formula & space group & case & method & remark & result \\
\hline
Fe$_{6}$AlSi & P4/mmm, #123 & - & PET-OMat-S (machine-learned potential) & - & lowest optical-branch frequency at the BZ center (negative for an imaginary mode) 157.4 cm^-1 \\
Na$_{2}$ThP$_{2}$ & P$\bar{3}$m1, #164 & - & HSEsol & doubtful & direction-averaged hole mass m$_{h}$ (harmonic mean) 0.936 m_e \\
Mn3Ga2Si & Cmmm & - & OFR2 & doubtful: it includes the strain energy of another functional's geometry & ΔE$_{f}$ -0.19 eV/atom \\
Cs2Rb2HgSb2 & R-3m & +1% biaxial strain in the (0001) plane & r2SCAN & - & effective mass of electrons 0.29 m_e \\
Zn$_{2}$ScPd$_{3}$ & P4/mmm, #123 & - & BEEF-vdW & - & bulk modulus B 113 GPa \\
Sr$_{3}$NbFe$_{2}$Se$_{9}$ & P$\bar{3}$m1, #164 & - & OFR2 & - & V/N 23.8 Å3/atom \\
ordered In$_{0.25}$Al$_{0.75}$Sb$_{0.75}$As$_{0.25}$ & P3m1, #156 & - & HSE06 & - & calculated minimum direct band gap 0.379 eV \\
NaCo4F13 & I-4 & - & PBE+U & - & total magnetic moment per atom 0.00 μB per atom \\
KP3O8 & C2/m & - & PBEsol & - & effective mass of electrons 0.74 m_e \\
C$_{4}$H$_{11}$NO$_{2}$Te & Pmn2$_{1}$, #31 & - & r2SCAN+rVV10 & - & effective mass of electrons 0.97 m_e \\
PtCo$_{2}$ & Fd$\bar{3}$m, #227 & - & LDA & - & total magnetic moment per atom 1.26 μB per atom \\
cubic NaTaO$_{3}$ & - & - & SCAN+rVV10 & doubtful & effective mass of electrons 0.41 m_e \\